ZrTaSi4 (P2) | r²SCAN | N(E) within ~0.4 eV of EF: 0.237 states/eV per atom
WMo2Si6 (C222) | r²SCAN | lattice parameter along the a axis: 4.587 Å | unit-cell edge length b: 7.940 Å | c-axis length: 6.588 Å | calculated density: 7.533 g/cm3 | mean nearest-neighbour (NN) spacing: 2.556 Å | minimum distance from Si to its nearest neighbors: 2.546 Å
Hg4SSeTe2 (P3m1) | MACE-MPA-0 (machine-learned potential) | elastic stiffness constant C44: 11.63 GPa | Voigt-Reuss-Hill Poisson ratio ν_VRH: 0.340 | speed of sound (longitudinal, polycrystalline): 2.748 km/s | speed of sound (shear waves, polycrystal): 1.352 km/s | ΘD (elastic): 140.8 K
Sn3SSe5, nanosheet | r²SCAN (remark: doubtful) | ionization potential: 6.33 eV
ordered W0.25Mo0.75 (P2/m) | SevenNet-l3i5 (machine-learned potential) (remark: without LO-TO splitting) | maximum zone-center phonon frequency (no LO-TO splitting): 212 cm-1
Sr2FeI6 (Fm-3m) | PET-OMat-S (machine-learned potential) | lowest optical-branch frequency at the BZ center (negative for an imaginary mode): -58.56 cm-1
CoZnTe2 (P-3m1), under uniaxial strain of -0.75% in the [11-20] direction | GGA-PBEsol | mean ε_trans: 0.280 %
ordered Sc0.875In0.125N (C2/m), under uniaxial strain of +1.5% in the [010] direction | PET-OMAD-S (machine-learned potential) | ΔE vs. the undeformed cell: 2.508 meV per atom | σ (uniaxial, tension positive): 4.596 GPa
ordered InSe0.5S0.5 (P-6m2) | PBE+D3(BJ) | bulk modulus K: 30 GPa
GeBi2Se2Te2 (R3m) | r²SCAN0 | computed VBM–CBM gap: 0.61 eV
tsumoite (BiTe), -0.8% (0001) biaxial strain | PBE+D3(BJ) | lattice parameter along the a axis: 4.391 Å | c-axis length: 24.03 Å | calculated density: 8.356 g/cm3 | mean nearest-neighbour (NN) spacing: 3.095 Å | minimum distance from Te to its nearest neighbors: 3.067 Å | distance from Te to its farthest first-shell neighbor: 3.244 Å; vs measured: unstrained BiTe (P-3m1): a = 6.47 Å (298 K); unstrained BiTe (tsumoite, hexagonal, P-3m1): density = 8.16 g/cm³
TiTaNb2Ru8 (R3m) | GGA-PBEsol | V/N: 15.1 Å³ per atom